Calculated properties

Calculations on intermetallic MgLaCu$_{2}$ (space group #225) (+3.6% biaxial strain in the (111) plane) with r2SCAN yield an average DOS within approximately ±0.2 eV of the Fermi level of 0.703 states/eV per atom, a Fermi-surface average of v$_{F}$ of 4.280 10⁵ m/s and a ⟨σ$_{∥}$⟩ (tension positive) of 2.630 GPa. Calculations on the gold zinc germanide Au$_{4}$ZnGe$_{2}$ (space group #123) with r2SCAN+SOC yield an average DOS within approximately ±0.2 eV of the Fermi level of 0.248 states/eV per atom. Calculations on zirconium ditelluride (space group #166) with r2SCAN+rVV10 yield an average DOS within approximately ±0.2 eV of the Fermi level of 0.214 states/eV per atom and a Fermi-surface average of v$_{F}$ of 4.323 10⁵ m/s. Calculations on the ruthenium aluminum silicide Ru$_{3}$Al$_{2}$Si (space group #65) with r2SCAN yield an average DOS within approximately ±0.2 eV of the Fermi level of 0.560 states/eV per atom. Calculations on In$_{3}$SbSe$_{2}$ (space group #139) (+1.6% uniaxial strain along [110]) with r2SCAN yield an average DOS within approximately ±0.2 eV of the Fermi level of 0.296 states/eV per atom, an E$_{strain}$ of 1.422 meV per atom and an applied uniaxial stress (σ > 0 for tension) of 1.087 GPa. With PBEsol, we obtain for In3Ge (space group I4/mmm) (remark: doubtful) an average DOS within approximately ±0.2 eV of the Fermi level of 0.446 states/eV per atom. With r2SCAN-L, we obtain for aluminum phosphide (space group #187) an average DOS within approximately ±0.2 eV of the Fermi level of 0.304 states/eV per atom, a Fermi-surface average of v$_{F}$ of 11.13 10⁵ m/s and an energy relative to zinc blende of 619.5 meV per atom. With r2SCAN, we obtain for intermetallic AlZr$_{2}$Au$_{3}$ (space group #123) (remark: doubtful) an average DOS within approximately ±0.2 eV of the Fermi level of 0.708 states/eV per atom, an unscreened plasma frequency along c of 4.639 eV and a ρ$_{0λ}$ along c of 16.93 10⁻¹⁶ Ω m². Calculations on intermetallic Pt$_{2}$CoAl$_{3}$ (space group #123) (+1.5% uniaxial strain along [110], other dimensions held) with PBEsol yield an average DOS within approximately ±0.2 eV of the Fermi level of 0.567 states/eV per atom, an E$_{strain}$ of 2.833 meV per atom and an applied uniaxial stress (σ > 0 for tension) of 4.290 GPa. Calculations on intermetallic Rh$_{3}$Al (space group #139) (on the lattice of Ag3Al) with SCAN yield an average DOS within approximately ±0.2 eV of the Fermi level of 1.114 states/eV per atom and a Fermi-surface average of v$_{F}$ of 1.877 10⁵ m/s. With vdW-DF-cx, we obtain for Ag2IrCuAl2 (space group F222) an average DOS within approximately ±0.2 eV of the Fermi level of 0.286 states/eV per atom. With PBEsol, we obtain for intermetallic ZrTi$_{2}$Mo (space group #123) an average DOS within approximately ±0.2 eV of the Fermi level of 1.589 states/eV per atom, a Fermi-surface average of v$_{F}$ of 2.942 10⁵ m/s, a Drude plasma energy ħω_p averaged over directions of 5.135 eV, a bare in-plane plasma frequency ω$_{p}$,ab of 5.538 eV, an unscreened plasma frequency along c of 4.215 eV and a bulk resistivity × MFP, directional mean of 6.365 10⁻¹⁶ Ω m².